{"compound": "am-Al2O3 with a surface F concentration of 7.2 at./nm²", "system": "Mg atom (bonded to 6 C, and to 2 F of the surface) of intact adsorbed MgCp2, adsorbate coverage of 0.90 per nm²", "method": "PBEsol ΔSCF on r2SCAN+rVV10 geometries", "remark": "not checked against measurements; one small patch, and a learned potential made the glass; the surface is metastable, as it has a lower form; partly dissociated, with a bond stretched by over 18%; a bond of the surface opens", "Mg 2p3/2 XPS shift relative to Mg bonded to 10 C in magnesocene vapor [eV]": 0.79}